At the DFT (PBE) level, orthorhombic Hf4ZrC2N3 [Imm2] shows a density of states within about 0.2 eV of the Fermi level of 0.268 states/eV per atom.

When Mn3Si (Fm-3m) is measured, the ordered moment is 0.19 μB (D0_3, for Mn, 4.2 K, B/D sites). According to DFT (r2SCAN), D03 trimanganese silicide has a density of states within about 0.2 eV of the Fermi level of 0.425 states/eV per atom, a mean Fermi velocity of 3.021 10⁵ m/s, a spin polarisation near the Fermi level of -87.85 % and a largest spin moment on one atom of 1.657 μB.

At the DFT (PBE) level, rhombohedral Hf2Zr2C3N [R3m] (under uniaxial strain of +0.75% in the [0001] direction) shows a density of states within about 0.2 eV of the Fermi level of 0.160 states/eV per atom, an energy relative to the unstrained cell of 0.888 meV/atom and a uniaxial stress, positive in tension of 3.068 GPa.

At the DFT (PBE) level, HfTi2NiSi4 [Pm] shows a density of states within about 0.2 eV of the Fermi level of 0.544 states/eV per atom.

At the DFT (PBE) level, TiNb2TaC4 [P2/m] (-1.2% biaxial strain in the (100) plane) shows a density of states within about 0.2 eV of the Fermi level of 0.343 states/eV per atom, an energy relative to the unstrained cell of 6.217 meV/atom and a mean in-plane stress, positive in tension of -7.323 GPa.

According to DFT (PBEsol), V4CrN5 [I4/m] has a density of states within about 0.2 eV of the Fermi level of 0.752 states/eV per atom, a spin polarisation near the Fermi level of -15.10 % and a largest spin moment on one atom of 1.800 μB.

At the DFT (PBEsol) level, tetragonal Ni3Ag3Sn2 [P4mm] shows a density of states within about 0.2 eV of the Fermi level of 0.579 states/eV per atom.

At the DFT (PBE) level, B2 cobalt monoaluminide [Pm-3m] shows a density of states within about 0.2 eV of the Fermi level of 0.422 states/eV per atom and a mean Fermi velocity of 3.153 10⁵ m/s.

According to DFT (LDA), an isolated sheet of titanium(IV) telluride (remark: doubtful) has a density of states within about 0.2 eV of the Fermi level of 0.504 states/eV per atom.

At the DFT (r2SCAN) level, WGeSi [I4mm] (+1% biaxial strain in the (001) plane) shows a density of states within about 0.2 eV of the Fermi level of 0.115 states/eV per atom.

At the DFT (PBEsol) level, LuAuGe [P63mc] (-0.5% uniaxial strain along [0001]) (remark: doubtful) shows a density of states within about 0.2 eV of the Fermi level of 0.155 states/eV per atom.

According to DFT (PBEsol), Pb2ZrRuO6 [P4mm] (at 7.5 GPa) has a density of states within about 0.2 eV of the Fermi level of 0.424 states/eV per atom and a spin polarisation near the Fermi level of 7.76 %.

According to revTPSS, cubic perovskite barium ruthenium trioxide [Pm-3m] has a density of states within about 0.2 eV of the Fermi level of 0.393 states/eV per atom, a spin polarisation near the Fermi level of -17.17 % and a largest spin moment on one atom of 1.282 μB.

According to GFN1-xTB (tight binding), trigonal PbGe7 [P3m1] has a density of states within about 0.2 eV of the Fermi level of 0.113 states/eV per atom, a shear modulus (Hill average) of 23.23 GPa, a Young's modulus (Hill average) of 61.91 GPa, an elastic constant C11 of 90.60 GPa, an elastic constant C12 of 46.86 GPa and an elastic constant C13 of 42.59 GPa.

At the DFT (r2SCAN) level, tetragonal FeCo2Ni [P4/mmm] shows a density of states within about 0.2 eV of the Fermi level of 0.703 states/eV per atom, a spin polarisation near the Fermi level of -60.41 % and a largest spin moment on one atom of 2.918 μB.

At the DFT (PBEsol) level, B2 MgSc [Pm-3m] shows a density of states within about 0.2 eV of the Fermi level of 1.237 states/eV per atom and a mean Fermi velocity of 3.069 10⁵ m/s.

According to DFT (LDA), GeTi2C2Sn [P3m1] has a density of states within about 0.2 eV of the Fermi level of 0.468 states/eV per atom.

According to DFT (PBE), tetragonal ReMoO6 [P4/mmm] (under 2.5 GPa) has a density of states within about 0.2 eV of the Fermi level of 0.156 states/eV per atom.

According to TPSS, hexagonal Zr2CTe [P6_3/mmc] has a density of states within about 0.2 eV of the Fermi level of 0.242 states/eV per atom.

According to DFT (PBE), cubic Ta3Ag [Pm-3m] has a density of states within about 0.2 eV of the Fermi level of 1.207 states/eV per atom and a mean Fermi velocity of 3.577 10⁵ m/s.

According to DFT (PBEsol), monoclinic Ni4SiPd3 [Pm] (lattice parameters set to Ni4SiGe3 values) has a density of states within about 0.2 eV of the Fermi level of 1.204 states/eV per atom, a spin polarisation near the Fermi level of -23.86 % and a largest spin moment on one atom of 0.361 μB.

At the LAK level, VHfTa2C2 [Amm2] (at 6 GPa) shows a density of states within about 0.2 eV of the Fermi level of 0.435 states/eV per atom.

According to r²SCAN+rVV10, cubic dicesium hexachloroiridate [Fm-3m] has a density of states within about 0.2 eV of the Fermi level of 0.699 states/eV per atom, a spin polarisation near the Fermi level of -99.09 % and a largest spin moment on one atom of 0.629 μB.

At the revTPSS level, orthorhombic FeCoNi [Imm2] shows a density of states within about 0.2 eV of the Fermi level of 0.987 states/eV per atom, a mean Fermi velocity of 2.707 10⁵ m/s, a spin polarisation near the Fermi level of -67.64 % and a largest spin moment on one atom of 2.481 μB.